Calculated properties

We ran PBEsol on HSE06 geometries on Cu on the Ga site in monoclinic Ga2O3 (charge 0, spin 1, on the Ga site with 6 O at a mean 2.00 Å, about Cs symmetry, nucleus: Cu with 6 O at 1.94 to 2.05 Å, part of the defect and with the most spin) (remark: transition-metal guests' couplings missed their lab check; the orbital term is left out, and may be large) and found that its b(⁶³Cu) in A∥ = a + 2b is -12.7 MHz.

When an O atom (bonded to 1 In and 2 Ga; 3.91 Å from the defect) at an O vacancy holding two H (charge 0; as two H on metals; the missing O was bonded to 2 In, 1 Ga and 1 Zn; nearest metals Ga at 1.8 Å, In at 2.2 Å, In at 2.3 Å, Zn at 2.3 Å and In at 3.6 Å) in amorphous InGaZnO4 (cooled at 270 K/ps) is calculated with r2SCAN (remark: such values missed their lab check; a learned potential made the glass), the electric quadrupole coupling constant C_Q of the O-17 nucleus is 6.28 MHz and the ηQ is 0.31.

When [PtCl(OH)5]2- in aqueous media (octahedral, singlet) is calculated with B3LYP-D4/C-PCM with no outer waters, the highest harmonic vibrational frequency is 3774 1/cm.

We ran PBEsol with spin–orbit coupling + Boltzmann transport on CsCl-type OsAl(110) under a thin melt-quenched Al2O3 layer (layer of 49 atoms per nm², mean of 2 samples, 102 Å² surface cell) (remark: the same calculation in r2SCAN missed its lab check on pure metals; a learned potential made the layer; the bare face reconstructs in this cell) and found that its 1 − p, with p the Fuchs specularity parameter (0 for specular reflection) is 0.709, its resistivity increase due to surface scattering times film thickness, per surface, for thick films, averaged over the direction of current flow is 8.24 μΩ cm nm, its Δρ·d per surface, thick-film limit, I ∥ [001] is 6.38 μΩ cm nm and its Δρ·d per surface, thick-film limit, I ∥ [1-10] is 10.10 μΩ cm nm.

When an antiparallel bilayer of MoSe2 on WSe2 in AbA AcA stacking (sites lettered from the bottom, anions in capitals, strained to a common lattice) is calculated with optB86b-vdW (remark: not checked against measurements; sensitive to the choice of valence shells), the total energy minus that of the AbA BaB stacking sequence is 73.73 meV per unit cell and the interlayer distance between facing atomic planes is 3.765 Å.

When the gas-phase reaction [Au(Me-amd)]2 → 2 Au(Me-amd) (Me-amd: N,N'-dimethylacetamidinato) is calculated with ωB97M-V//PBE0-D3(BJ) (remark: not checked against measurements), the dissociation enthalpy at 298 K is 470.5 kJ mol⁻¹, the Gibbs free energy change of the reaction at 298 K and 1 bar is 404 kJ mol⁻¹, the Gibbs free energy change of the reaction at 500 K and 1 bar is 356 kJ mol⁻¹ and the Gibbs free energy change of the reaction at 700 K and 1 bar is 308 kJ mol⁻¹.

We ran transition-state theory on RPBE//r2SCAN+rVV10 on the etch step (*O)2SiF2 + COF2(g) → (*O)SiF3 + *OCOF (COF2 breaking the Si-O back bond; once the site has reacted with 1 HF) on low-cristobalite SiO2(101) carrying 4.9 single silanol (≡Si–OH) sites per nm² (1.63 nm² cell) (remark: r2SCAN+rVV10 missed its lab check on barriers) and found that its log10 of the elementary-step rate per free surface site in s⁻¹ from the gas at p = 1 Torr and T = 25 °C is -38.1, its log10 of the elementary-step rate per free surface site in s⁻¹ from the gas at p = 1 Torr and T = 250 °C is -21.6 and its log10 of the elementary-step rate per free surface site in s⁻¹ from the gas at p = 1 Torr and T = 600 °C is -12.6.

When CF3CF=CH2 → CF3CCH2 + F (gas phase) (parent molecule: 2,3,3,3-tetrafluoropropene) is calculated with ωB97M-V//ωB97X-D3(BJ) (remark: not checked against measurements), the bond dissociation energy D_0 is 5.33 eV.

When Zn on the Si site in 4H-SiC (4H polytype, hexagonal (h) Si site, neutral, 2 unpaired electrons, 1e20 defects/cm³, averaged over directions) is calculated with r2SCAN + T-matrix and Boltzmann transport (remark: this method missed its lab check; leaves out scattering by the defect's spin or reorientation; rough, as its electronic state depends on the k-points), the relative reduction in κph (300 K) is 60 % and the extra thermal resistivity at T = 300 K is 3.5 m K/kW.

When H interstitial defect in the vicinity of the monoclinic HfO2(001)/a-SiO2 interface (1.5 Å into the amorphous SiO2 from interface 1, bonded to 1 O at charge +1, bonded to 1 Hf + 1 Si at charge -1) is calculated with HSE06 (remark: one site in one model; a metastable level; the H stays a proton, with its electrons on the stack's own atoms; this method missed its lab check), the thermodynamic transition level ε(0/-1) relative to the valence band maximum of amorphous SiO2 is 3.37 eV and the separation between the amorphous SiO2 conduction-band edge and the 0/-1 trap level, EC − Et is 4.10 eV.

When one Cu atom filling a monovacancy 4.6 Å beneath the Nb(110) surface is calculated with r2SCAN+rVV10 on rescaled rev-vdW-DF2 geometries (remark: the same calculation in rev-vdW-DF2 missed its lab check on pure metals), the reaction energy ΔE for host + Cu(s) → Cu-substituted host + Nb(s) is 0.41 eV.

When the gas-phase dissociative electron attachment e⁻ + PMe2(OtBu) → PMe2 + OtBu⁻ is calculated with ωB97M-V//ωB97X-D3(BJ) (remark: not checked against measurements), the thermochemical threshold at 0 K is 1.93 eV.

When the open step along [11-2] on the (111) surface of CoSi2 (fluorite structure, unreconstructed, terrace ending in a whole Si-Co-Si layer, one layer high, from the vicinal (375) surface with terraces 9.4 Å wide, second lowest-energy edge termination in PBEsol at midway chemical potentials, whose least coordinated atom is Si with 5 neighbours, stoichiometric) is calculated with LDA on rescaled PBEsol geometries (remark: such dipoles came out smaller than the few measured ones), the dipole moment per step-edge period μ_step (positive for a work function decrease) is 0.314 D.

When an O atom (bonded to 3 In at 2.05 to 2.11 Å) in non-crystalline In2O3 (defect-free, quenched sample 2) is calculated with LAK on r2SCAN geometries (remark: such values missed their lab check; a learned potential made the glass), the electric quadrupole coupling constant C_Q of the O-17 nucleus is 4.53 MHz.

We ran RPBE ΔSCF on r2SCAN+rVV10 geometries on a C atom (in CO; bonded to O, and to Ir of the surface; one of 2 alike) of reacted Cr(CO)6 (split into C4CrO4 (on Ir) and 2 × CO (on Ir)) on bare Ir(111) (coverage 0.98 per nm²) (remark: its lab check passed, but had no case like this; other products may be lower) and found that its C 1s core-level binding energy relative to EF (calibrated against one experimental peak) is 285.96 eV.

We ran optB88-vdW//r2SCAN+rVV10 on the reaction MoCl5 → MoCl4* + Cl* at a full inhibitor layer of acetic acid (bound by AcOH → C2H3O2* + ½ H2; 6.8 per nm²) on clean Co(0001) surface (1.47 nm² cell) (remark: not checked against measurements; from a constrained structure, not a true saddle; the adsorbed precursor is ionized, so this holds only at about one per cell; the inhibitors move aside, over an unknown barrier) and found that its energy barrier with respect to the adsorbed state is 1.78 eV.

When an O atom (bonded to 2 Ga and 1 Zn at 1.82 to 2.01 Å) in amorphous mixed oxide of indium, gallium and zinc in the atomic proportions 1:1:2 (defect-free, quenched sample 6) is calculated with r2SCAN (remark: such values missed their lab check; a learned potential made the glass), the electric quadrupole coupling constant C_Q of the O-17 nucleus is 5.14 MHz and the ηQ is 0.71.

We ran B2GP-PLYP-D3(BJ)//ωB97X-D3(BJ) on gaseous Ge(O)H2 (name: dihydridooxogermanium) (remark: not checked against measurements) and found that its vertical electron affinity is 0.39 eV, its EA (adiabatic) is 0.98 eV and its VDE (anion) is 1.77 eV.

We ran B2GP-PLYP-D3(BJ)//ωB97X-D3(BJ) on the dissociation of AlF2Cl into AlFCl and F in the gas phase (remark: not checked against measurements) and found that its bond dissociation energy D_0 is 6.57 eV.

We ran PBEsol on r2SCAN geometries on Ru interstitial in hydrogenated amorphous silicon carbonitride (a-SiCN:H, 21 at.% H) (Fermi level at mid-gap) (remark: not checked against measurements; the glass is a bond-switching model; the guest binds to a flaw of the glass in some cells; this method may prefer other sites) and found that its thermodynamically stable charge state is 0.00 e.

We ran RPBE//rev-vdW-DF2 on atomic I adsorbed on Rh(111) precovered with 6.0 I per nm² (1.01 nm² cell) (remark: the same calculation in rev-vdW-DF2 missed its lab check on clean surfaces) and found that its adsorption energy (negative values indicate binding) is -1.39 eV and its coverage-induced change in adsorption energy from the clean surface (positive if weaker) is 1.25 eV.

We ran RPBE//rev-vdW-DF2 on the reaction 3 Al(CH3CH(CH2)CH3)3(g) + Ir(CH2CHCH2)(CO)3(g) → IrAl3(s) + 9 CH3C(CH2)CH3(g) + 3/2 C2H2(g) + 3 CO(g) + 11/2 H2(g) (remark: this method missed its lab check, putting depositions too far uphill) and found that its electronic energy change of the reaction, ΔE is 6.56 eV, its Gibbs free energy change at 200 °C for gaseous reactants and products each at 1 bar is -5.52 eV, its Gibbs free energy change at 300 °C for gaseous reactants and products each at 1 bar is -7.67 eV and its Gibbs free energy change at 400 °C for gaseous reactants and products each at 1 bar is -9.83 eV.

We ran ωB97M-V//ωB97X-D3(BJ) on the gas-phase dissociation Hacac⁺ → CH3C(O)CHC(CH2)OH + H⁺ (parent molecule: acetylacetone (enol)) (remark: not checked against measurements) and found that its 0 K dissociation energy is 8.67 eV.

When one impact of a neutral 15 eV Ar atom on Si(100)-(2×1):F with one F per dimer Si atom (incident along the normal, aimed at a point 0.1 Å from the highest atom, which is F, on a line that passes 0.11 Å from F 1.5 Å above the top and 0.60 Å from Si at the top, slab at 0 K) is calculated with r2SCAN+rVV10 on r2SCAN geometries (remark: not checked against measurements; one trajectory, not a mean), the net impact-induced energy change after slab relaxation, counting departed species at rest and taking the unimpacted slab plus free projectile as zero is 3.71 eV.